According to r2SCAN, the recoil ejection of TiO from the surface of TiN(100) with 2 O substituted for each N at 5.6 per nm², from the bare surface (kick along the outward normal to the group TiO as a whole with ligands that it shared with its neighbours, which has 1 Ti-N, 3 Ti-O and 1 O-Ti bonds to the surface and whose Ti is outermost, 0.71 nm² cell at 0 K) has an interatomic distance in the Ti–N bond to the surface before momentum transfer of 1.98 angstrom, a mean length of its Ti-O bonds to the surface before the kick of 1.94 angstrom, an interatomic distance in the O–Ti bond to the surface before momentum transfer of 1.82 angstrom, a Ti-O bond length within the group before the kick of 1.88 angstrom, a total Bader charge of the group before recoil of 1.07 e and a Bader effective charge of the struck titanium atom before momentum transfer of 2.13 e.